{"compound": "Sn at the Σ3 (111)[1-10] symmetric tilt grain boundary of bcc Mo", "system": "most stable site, one solute atom per 0.69 nm²", "method": "r2SCAN meta-GGA", "shortest Sn-Mo distance from the solute [Å]": 2.85, "Bader charge of the Sn solute [e]": -0.19, "Voronoi volume of the Sn solute [Å³]": 19.0}